First-principles data

Formula  System  Functional  Remark  Hf(film)–Ta(electrode) contacts per unit interface area [per nm²]  Minimum Hf(film)–Ta(electrode) interatomic distance d_min [Å]  Interatomic distance averaged over Hf(film)···Ta(electrode) contacts [Å]
a shorted capacitor of polar (Pca21) Hf0.5Zr0.5O2 (001) between Ta-ended TaN(111) electrodes  8 cation planes thick, ordered alloy, rock-salt TaN strained to fit the film, abrupt single-domain model, polarization counted from cubic fluorite, with 1/2 O added for each outermost cation at its top interface, polarized toward the top interface, at the interface that the polarization points toward  r2SCAN+rVV10  not checked against measurements; an electrode reconstructed  11.4  3.09  3.43